Calculated properties

r²SCAN+rVV10 gives the band of the rock of CH3 bonded to O (2 modes per cell) at the reacting site after the step O-HfCl3* + MeOH → O-HfCl2(OMe)* + HCl (earlier: HfCl4 binds at O-H and loses Cl as HCl) on α-cristobalite SiO$_{2}$(101) slab bearing 4.9 single silanols (≡Si-OH) per square nanometer of surface (A$_{cell}$ = 1.6 nm²) (remark: not checked against measurements; the product may have lower forms) a surface-normal component of the infrared intensity per cell of 1.8 km/mol.
DFT (PBEsol) gives the band of the Si-H stretch of SiH bonded to three Si (3 modes per cell) at the reacting site after the step Si-H* + Hf(OMe)4 → Si-Hf(OMe)3* + MeOH on H-saturated Si(100)-2×1 (two H per dimer, one on each Si) (A$_{cell}$ = 1.2 nm²) (remark: not checked against measurements; the product may have lower forms) a surface-normal component of the infrared intensity per cell of 42 km/mol.
r²SCAN+rVV10 gives the band of the N-H stretch of hydrogen-bonded NH2 bonded to Si (the higher in wavenumber of 2 such; one mode per cell) at the reacting site after the step N-Hf(NH2)(NMe2)2* + NH3 → N-Hf(NH2)2(NMe2)* + HNMe2 (earlier: Hf(NMe2)4 binds at N-H and loses NMe2 as HNMe2, then NH3 replaces the grafted group's NMe2 with NH2, releasing HNMe2) on β-Si$_{3}$N$_{4}$(0001) covered with NH$_{2}$ (6.0 nm⁻²) and NH (6.0 nm⁻²) (A$_{cell}$ = 1.5 nm²) (remark: not checked against measurements; the product may have lower forms) a surface-normal component of the infrared intensity per cell of 14 km/mol.
rev-vdW-DF2 predicts that the band of the bend of OH bonded to Ga (the lower in wavenumber of 2 such; one mode per cell) at the reacting site before the step O-H* + MoO2Cl2 → O-MoO2Cl* + HCl on a-InGaZnO$_{4}$ with 6.9 surface OH sites per nm² (A$_{cell}$ = 1.2 nm²) (remark: not checked against measurements; one small patch, and a learned potential made the glass) has a surface-normal component of the infrared intensity per cell of 6.5 km/mol.